Calculated properties

## Ge in place of one Al atom 2.1 Å below the Al/Ru-terminated RuAl(110) surface
rev-vdW-DF2 results
vertical offset of Ge above the highest atoms of the clean substrate: -2.12 Å
off-center displacement of Ge: 0.00 Å
shortest Ge–Ru distance: 2.54 Å
shortest Ge–Al distance: 3.02 Å
net Bader charge of Ge: 0.30 e
maximum relaxation distance of any host atom: 0.06 Å

## single Ge-for-Cu substitution in the uppermost atomic plane of Cu(100)
rev-vdW-DF2 results
vertical offset of Ge above the highest atoms of the clean substrate: 0.22 Å
off-center displacement of Ge: 0.22 Å
shortest Ge–Cu distance: 2.56 Å
net Bader charge of Ge: 0.00 e
maximum relaxation distance of any host atom: 0.04 Å

## one germanium atom incorporated substitutionally on the silicon sublattice of TiSi2 (C54 phase) 4.6 Å below the Si/Ti-terminated (131) surface, axes chosen so that a < b < c
rev-vdW-DF2 results
vertical offset of Ge above the highest atoms of the clean substrate: -4.58 Å
off-center displacement of Ge: 0.01 Å
shortest Ge–Ti distance: 2.56 Å
shortest Ge–Si distance: 2.59 Å
net Bader charge of Ge: -0.58 e
maximum relaxation distance of any host atom: 0.06 Å

## Ge in place of one Si atom 4.5 Å below the Si-terminated hexagonal MoSi2(10-11) surface
rev-vdW-DF2 results
vertical offset of Ge above the highest atoms of the clean substrate: -4.52 Å
off-center displacement of Ge: 0.01 Å
shortest Ge–Mo distance: 2.59 Å
shortest Ge–Si distance: 2.60 Å
net Bader charge of Ge: -0.20 e
maximum relaxation distance of any host atom: 0.06 Å

## single Ge dopant replacing a host atom 3.0 Å under the Ru(10-10) surface
rev-vdW-DF2 results
vertical offset of Ge above the highest atoms of the clean substrate: -3.05 Å
off-center displacement of Ge: 0.05 Å
shortest Ge–Ru distance: 2.66 Å
net Bader charge of Ge: 0.29 e
maximum relaxation distance of any host atom: 0.04 Å

## one germanium atom incorporated on the aluminum sublattice in the outermost plane of the aluminum-terminated (110) face of Al3Ta
rev-vdW-DF2 results
vertical offset of Ge above the highest atoms of the clean substrate: -0.03 Å
off-center displacement of Ge: 0.03 Å
shortest Ge–Al distance: 2.62 Å
shortest Ge–Ta distance: 2.81 Å
net Bader charge of Ge: -1.28 e
maximum relaxation distance of any host atom: 0.03 Å

## Ge in place of one Ir atom 4.4 Å below the Al/Ir-terminated IrAl(110) surface
rev-vdW-DF2 results
vertical offset of Ge above the highest atoms of the clean substrate: -4.24 Å
off-center displacement of Ge: 0.19 Å
shortest Ge–Al distance: 2.66 Å
shortest Ge–Ir distance: 2.83 Å
net Bader charge of Ge: -0.50 e
maximum relaxation distance of any host atom: 0.17 Å